Simulation summary

Be at the bcc Mo Σ9 (114)[1-10] symmetric tilt GB, area per solute atom of 0.84 nm² by PBEsol (remark: only its sign in r2SCAN was checked against measurements) → Rice-Wang change in work of separation per solute atom, solute at its most stable site on either fracture surface (negative if embrittling) -0.28 eV
molybdenum monophosphide (MoP) (#187), Ge dissolved, element-rich limits at μi = μi(pure element) or where a vacancy formation energy reaches zero, other compounds neglected by r2SCAN (remark: this method missed its lab check) → equilibrium Ea for P-vacancy-assisted diffusion from the ground-state site, Mo-rich 3.71 eV, Q (V_P mechanism, equilibrium, P-rich, from the most stable site) 5.13 eV
H-terminated Si(110) (one H per surface Si atom), etch step I2(g) → I (on a further Si) + I (on a further Si), with the surface's Si-Si parted, and Si-H formed (the first reaction of I2 near the Si-Si back bond of (*Si)(*SiH)2SiI), computational cell spanning 1.25 nm² in the surface plane by transition-state theory on RPBE//r²SCAN+rVV10 (remark: r2SCAN+rVV10 missed its lab check on barriers; a lower path may exist; another bond may react more easily) → log10 of the reaction rate per free site in s⁻¹ from the gas phase at 1 Torr and 25 °C -27.8, log10 of the reaction rate per free site in s⁻¹ from the gas phase at 1 Torr and 250 °C -15.2, log10 of the reaction rate per free site in s⁻¹ from the gas phase at 1 Torr and 600 °C -8.4
diamond (carbon), Mo on a lattice site, charge -1, spin 1/2, about D2d symmetry, nucleus: C with 4 C at 1.53 to 1.55 Å, 4.38 Å from the atom with the most spin, mean of 4 alike by HSE06 → isotropic ¹³C hyperfine coupling constant 2.48 MHz, axial component b of the carbon-13 hyperfine tensor (A∥ = a + 2b) 0.24 MHz, spin density integrated over the atom's Voronoi cell 0.001 electrons
germanium-doped zinc blende ZnO, 2.08% of cation sites, with vacancy compensation on 2.08% of cation sites, zero pressure, one Zn46GeO48 SQS by HSE06 on r²SCAN+rVV10 geometries (remark: not checked against measurements) → highest occupied level relative to that of the wurtzite phase, aligned at the anions 0.06 eV, LUMO level relative to the wurtzite phase's LUMO, aligned at the anions -0.11 eV
F-43m GaP containing 7.7×10²⁰ cm⁻³ of Ge_Ga defects (3.12% of Ga sites), neutral dopants in a periodic supercell, undoped r2SCAN lattice parameters, without SOC by LAK on r²SCAN geometries (remark: not checked against measurements; its carriers are neither clearly free nor bound) → energy separation of the L valley from the lowest conduction band minimum in the undoped crystal 0.230 eV, position of the Γ conduction-band minimum relative to Ec before doping 0.665 eV
cleavage of the Al–N bond by aqueous HF2⁻ in the AlF2(H2O)-NHAl(OH)2(H2O) cluster model of AlN, pathway with the entering group first bound to the metal, at 1 M etchant with 3 more explicit waters by PBE0-D3(BJ)/SMD//B3LYP-D4 (remark: this method missed its lab check; the metal has fewer neighbors than in many solids, so may react far more easily than its film; the metal may hold too few waters; ωB97M-V's barriers on metals are below measured ones; forms with a further bridge, which can be much lower, were left out) → largest free energy barrier at 25 °C measured from the reactants or any preceding minimum 35.4 kJ mol⁻¹, log10 k (Eyring, per bond, k in s⁻¹, 25 °C, 1 M etchant) 6.6
amorphous Ga-Zn oxide (Ga:Zn = 2:1), O atom (bonded to 2 Ga and 1 Zn; 2.60 Å from the defect) at an O vacancy holding one H (charge -1; as H on metal; the missing O was bonded to 3 Ga; nearest metals Ga at 1.2 Å, Ga at 1.8 Å, Ga at 2.8 Å, Ga at 2.9 Å and Zn at 3.5 Å) by r2SCAN (remark: such values missed their lab check; a learned potential made the glass; metals trap two of the electrons) → nuclear quadrupole coupling constant C_Q of ¹⁷O 5.91 MHz, ηQ 0.34
reaction Ru(hfac)2(CO)2* → Ru(hfac)2(CO)* + CO* on Ru(0001) precovered with 5.0 H per nm², 1.59 nm² cell, hfac: hexafluoroacetylacetonate by RPBE//rev-vdW-DF2 (remark: the search may have missed a lower arrangement of the layer; the reactant is unbound in this method, so this means little; the top lies below the separated reactants or products) → intrinsic activation energy of the surface step, from the adsorbed reactant -0.57 eV
bilayer of SnSSe (Se-Sn-S from the bottom) on SnSSe (S-Sn-Se from the bottom) midway between AbC AbC and AbC BcA stacking, stacking listed bottom to top, anions in uppercase by optB86b-vdW (remark: not checked against measurements; sensitive to the choice of valence shells) → bilayer energy minus that of the AbC AbC stacking sequence 26.90 meV per unit cell, vertical distance between the nearest atomic planes of adjacent layers 3.206 angstrom
molybdite (molybdic oxide), W interstitial by r²SCAN+rVV10 with HSE06 band edges (remark: a lower state may be missing; spin-orbit coupling matters here, and is left out; less sure for a partly filled d or f shell; an unsure finite-size correction; the host's gap is unsure) → E(+6/+5) - E_VBM 1.31 eV, E_CBM - E(+6/+5) 1.94 eV
slab model of the tetragonal Hf0.5Zr0.5O2 (100) surface (P42/nmc, free-standing, 8 cation layers), Miller indices for a 3.6 × 3.6 × 5.2 Å cell, alternating Hf and Zr planes, 1 × (3 O → 2 N) per face per 37 Å² cell by r²SCAN+rVV10 (remark: not checked against measurements; it may have no barrier to the lower form; only metastable) → mean N–cation bond length, N with CN = 4 (cations), inside the film 2.16 angstrom, mean Bader charge of N bound to 4 cations inside the film -1.70 e
gas-phase ion-pair formation e⁻ + SiH(NMe2) → SiH⁻ + NMe2⁺ (rearranged) + e⁻ by CCSD(T)//ωB97X-D3(BJ) (remark: not checked against measurements) → thermochemical threshold at 0 K 8.60 eV
reactant complex of the gas-phase reaction Hf(CH3O)(MeCp)2(CH3) + Si(O)(OSiH3)2 → Hf(OSi(OCH3)(OSiH3)2)(MeCp)2(CH3), singlet; second reactant: a molecular model of a silanone, which is an Si=O; surface modeled: silica by r²SCAN-D4//ωB97X-D3(BJ) (remark: not checked against measurements) → H − H(separated reactants) at 298 K -178.9 kJ mol⁻¹
•N≡Ga2Al dangling bond with an added F, near the interface of Si3N4 on polar-face Al0.25Ga0.75N, 1.1 Å deep in Al0.25Ga0.75N, interface 2, N-face (000-1) Al0.25Ga0.75N/Si3N4 by HISS (remark: one site in one model; a lower structure may be missing; the passivant doesn't stay bonded at the defect; the defect moves or rebonds away from this site; the same calculation in HSE06 missed its lab check) → Fermi level position above the Al0.25Ga0.75N VBM where the stable charge state changes between 0 and -1 2.09 eV, Fermi level position above the Al0.25Ga0.75N VBM where the stable charge state changes between -1 and -2 2.45 eV
boron nitride (BN) (#216), complex formed by a substitutional Be impurity at the B site and a N vacancy, charge -1, spin 1/2, about Cs symmetry, nucleus: B with 4 N at 1.56 to 1.57 Å, 2.5 Å from the atom with the most spin by PBEsol on HSE06 geometries → ¹¹B isotropic HFCC 11.2 MHz, ¹¹B anisotropic hyperfine constant b (A∥ = a + 2b) 1.07 MHz, CQ(¹¹B) -0.11 MHz, spin density integrated over the atom's Voronoi cell 0.013 electrons
hexagonal germanium oxide, Br interstitial, lowest-energy state along the hop path by r2SCAN (remark: not checked against measurements) → relaxation volume of the defect with charge +1, electron chemical potential at the VBM 27.3 Å^3, ΔV_rel (q = +1, EF = EC) 33.9 Å^3
Si vacancy with added H near the interface of Si2N2O on Si(001), z = 3.5 Å into Si, with z = 0 at interface 1 by TASK (remark: one site in one model; one charge is only metastable; a broken-symmetry spin state; the same calculation in HSE06 missed its lab check) → defect level (+1/0) above EV of silicon -0.22 eV
alpha-aluminium oxide (#167), complex formed by a substitutional C impurity at the Al site and a substitutional C impurity at the O site, charge 0, C1 symmetry, local vibrational mode: the 3rd highest of 3 by r2SCAN → KE(C)/KE(mode) for one of the defect's two C atoms 0.30, fractional contribution to the kinetic energy of the mode from one oxygen atom located 1.38 Å from the defect carbon 0.29, fractional contribution to the kinetic energy of the mode from one oxygen atom located 1.37 Å from the defect carbon 0.24, mode kinetic energy fraction on the second of the defect's two C atoms 0.11, tilt of the oscillation direction away from the c-axis for one of the two C atoms of the defect complex 86 °
hydroxylated monoclinic HfO2(-111), with 2.3 terminal OH and 2.3 bridging OH per nm², one impact of a neutral 25 eV Ar atom, incident along the normal, on a line that passes 0.89 Å from O 1.8 Å below the top and 1.97 Å from O 1.3 Å below the top, slab at 0 K by PBEsol on r²SCAN geometries (remark: not checked against measurements; one trajectory, not a mean; too near zero to tell its sign) → net impact-induced energy change after slab relaxation, counting departed species at rest and taking the unimpacted slab plus free projectile as zero 0.25 eV
a-InGaZnO4 with 6.9 surface OH sites per nm², loss peak (mostly the umbrella of CH3 bonded to Sn) in the infrared difference spectrum (after less before, reacting groups only, field normal to the surface, 20 cm-1 line width) of the step O-SnMe3* + H2O → O-SnMe2(OH)* + CH4 (earlier: SnMe4 binds at O-H and loses Me as CH4), cell covering 1.2 square nanometres by r²SCAN+rVV10 (remark: not checked against measurements; one small patch, and a learned potential made the glass; the product may have lower forms) → magnitude of the negative IR difference peak per cell, as the intensity of one line of equal height 1.5 km/mol
bare Au(111), ordered monolayer of the sulfonic acid C4H10O3S (R-SO3H → RSO3* + ½ H2, R = butyl), 3.43 molecules per nm², 1 per cell by r²SCAN+rVV10 on rev-vdW-DF2 geometries (remark: not checked against measurements; without the herringbone reconstruction) → monolayer formation energy per molecule from the uncoated substrate and the vapor (negative values favorable) -0.44 eV, work function Φ of the uncoated substrate 5.26 eV
the gas-phase oxidative addition W(CO)5 + HBr → WHBr(CO)5 by PBE0-D3(BJ)//ωB97X-D3(BJ) (remark: the same calculation in ωB97M-V missed its lab check on activation energies; part of the path wasn't followed, so the barrier may be higher) → ΔHTS (298 K, singlet, step 1 of 2, vs. separated reactants) -58.8 kJ mol⁻¹
β-Si3N4(0001) surface with 6.0 NH2/nm² and 6.0 NH/nm², reaction N-H* + AlBr3 → N-AlBr2* + HBr (first ligand exchange), calculated in a cell of 1.50 square nanometers by HSE06-D3(BJ)//r²SCAN+rVV10 (remark: r2SCAN+rVV10 missed its lab check on barriers; a higher saddle may lie on the way; the saddle may be that of another motion) → barrier height ΔE‡ referenced to the adsorbed reactant state 1.47 eV, saddle-point energy relative to the reactant asymptote -1.12 eV, ΔE‡_rev (from an intermediate) 0.40 eV, overall barrier height including desorption, max(Ej − Ei) over all states i and later states j 1.85 eV
F diffusion along the Rh(111)/Al-terminated α-Al2O3(0001) coincidence interface, near-coincidence 3:1 cell, rotated through 30°, Al2O3 layer under -2.2% and -2.2% in-plane strain by PBEsol (remark: the same calculation in r2SCAN missed its lab check; an idealized interface; the cell's two interfaces act on each other across the thin layer) → energy of substitutional F relative to the lowest-energy F configuration there 0.70 eV, ΔE(F_Rh–V_Rh) vs. the lowest-energy F configuration there 0.00 eV
reaction Co(acac)3* → Co(acac)2* + acac* on Co/Si-terminated CoSi(100) precovered with 14.1 Si per nm², 1.56 nm² cell, acac: acetylacetonate by r²SCAN+rVV10//rev-vdW-DF2 (remark: the same calculation in rev-vdW-DF2 missed its lab check on clean surfaces' barriers; the energy of spin polarization is rev-vdW-DF2's; the slab's lower magnetic state isn't used) → transition-state energy referenced to the vapour-phase reactant -0.35 eV
adsorbate-free Co(0001), C atom (bonded to 2 H, C and I) of intact adsorbed EtI, adsorbed at a surface density of 1.19 × 10¹⁴ per cm² by RPBE ΔSCF on r²SCAN+rVV10 geometries (remark: not checked against measurements; at best metastable, as a reacted form is lower) → core-level C 1s binding-energy shift (relative to C bonded to 2 H, C and I in gaseous EtI, after adding the adsorbate-free surface's work function) -2.62 eV
tetragonal strontium titanium oxide (#140), substitutional Co impurity at the Ti site, charge +1, spin 1, about C1 symmetry, nucleus: Sr with 12 O at 2.66 to 2.87 Å, 3.33 Å from the atom with the most spin, mean of 3 alike by PBEsol on HSE06 geometries (remark: a lower, rearranged state exists; some of the distortion may be the host's own) → ⁸⁷Sr quadrupole coupling e²Qq/h 6.23 MHz, spin density integrated over the atom's Voronoi cell 0.003 electrons
monoclinic zirconium oxide, substitutional Ir impurity at the Zr site, charge 0, spin 1/2, about C1 symmetry, nucleus: Ir with 6 O at 1.94 to 2.12 Å, part of the defect and with the most spin by HSE06 (remark: transition-metal guests' couplings missed their lab check; much of the isotropic part may be the PAW potential's error; the PAW potential made test molecules' isotropic parts too large; the orbital term is left out, and may be large; the isotropic part lacks core polarization; in a test radical the isotropic part was over 25% off the all-electron value) → principal value of A(¹⁹³Ir) with the smallest absolute value -22.0 MHz, ¹⁹³Ir A-tensor principal component (middle by magnitude) -49.2 MHz, principal value of A(¹⁹³Ir) with the largest magnitude -102 MHz
amorphous indium gallium oxide with an atomic In:Ga ratio of 2:1, Ga atom (bonded to 5 O; 3.54 Å from the defect) at an O vacancy holding one H (charge -1; as H on metal; the missing O was bonded to 3 In and 1 Ga; nearest metals In at 1.9 Å, Ga at 2.1 Å, In at 2.1 Å, In at 2.6 Å and In at 3.3 Å) by HSE06 on r²SCAN geometries (remark: such values missed their lab check; a learned potential made the glass; the structure isn't a minimum in HSE06; it may ionize in a larger cell; metals trap two of the electrons, and in HSE06 such forms are almost never as stable as charge +1) → C_Q(⁷¹Ga) 16.0 MHz
a shorted capacitor of polar (Pca21) ZrO2 (001) between W(110) electrodes, 8 cation planes thick, bcc W strained to fit the film, abrupt single-domain model, polarization counted from cubic fluorite, with 1 O removed for each outermost cation at its top interface, polarized away from the top interface, at the interface that the polarization points toward by r²SCAN+rVV10 (remark: not checked against measurements) → interface distance d from the film's terminal cations to the electrode's first atomic layer 2.54 angstrom, buckling Δz of the first electrode plane 0.34 angstrom, total Bader charge in the interface-side half of the electrode slab -0.07 e/nm², average atoms-in-molecules (AIM) charge q(O) of the film's outermost oxygen -1.26 e, height of the film's outermost O atom relative to its last cation plane 0.91 angstrom
the gas-phase dissociative electron attachment e⁻ + InMe3(NHMe2) → InMe3⁻ + HNMe2 by CCSD(T)//ωB97X-D3(BJ) (remark: not checked against measurements) → thermochemical threshold at 0 K 0.59 eV